GFN1-xTB (tight binding) gives Bi3SbTe6 [No. 6] (+4.5% biaxial strain parallel to (001)) an E(ε) − E(0) of 21.36 meV per atom and an average in-plane normal stress (+ tensile, − compressive) of 2.455 GPa.
GGA-PBE predicts that In3Al2P5 [No. 160] (+1.2% biaxial strain parallel to (0001)) has a mean atomic volume of 24.5 Å³ per atom.
GGA-PBEsol predicts that Cs2CdPbBr6 [Fm-3m] (+2% biaxial strain in the (001) plane, other dimensions held) has a m_h* (harmonic average over directions) of 0.510 mₑ, an E(ε) − E(0) of 5.094 meV per atom and an average in-plane normal stress (+ tensile, − compressive) of 1.092 GPa.
rev-vdW-DF2 gives a two-dimensional crystal of SnPtS2Se2 (uniaxial ΔL/L_0 = +2% along the in-plane direction orthogonal to a shortest lattice vector) (remark: doubtful) an EA of 4.64 eV.
PBE+D3 gives CsH2SbO4 [No. 4] (-2.25% biaxial strain parallel to (001), zero out-of-plane strain) a CBM effective mass of 0.61 mₑ.
rev-vdW-DF2 gives SnGeSe2 [No. 31] (+0.8% biaxial strain parallel to (010)) a longest Ge bond length in the first coordination shell of 2.645 Å and an out-of-plane strain ε_⊥ for the (010) orientation of -0.388 %.
GGA-PBE gives PbHfO3 (lead hafnium oxide) [No. 160] (+1% biaxial strain parallel to (0001)) an out-of-plane strain ε_⊥ for the (0001) orientation of -0.797 %.
revPBE gives HfCr2 [No. 227] a min. optical phonon freq. at Γ (imag. as negative) of 159.8 1/cm.
GGA-PBEsol gives Mg5ZnO6 [No. 12] (remark: without LO-TO splitting) a highest optical phonon frequency at Γ of 628 1/cm.
PET-MAD-S 1.6 (machine-learned potential) predicts that Na2Au2TeSe [No. 99] (at 1.5 gigapascals) (remark: without LO-TO splitting) has a highest optical phonon frequency at Γ of 178 1/cm.
GGA-PBE predicts that RbCdF3 (rubidium cadmium trifluoride) [No. 221] (-1.5% biaxial strain parallel to (110)) has a calculated smallest direct gap of 4.412 eV.
r2SCAN+D3(BJ) predicts that NbMo2WSe8 [Pmm2] (-0.75% biaxial strain in the (010) plane) has a unit-cell edge length a of 3.317 Å, a b-axis lattice constant of 12.93 Å, a cell length c of 5.749 Å, a theoretical density of 7.411 g/cc, a mean nearest-neighbor separation of 2.530 Å and a d_min(Mo–first shell) of 2.526 Å.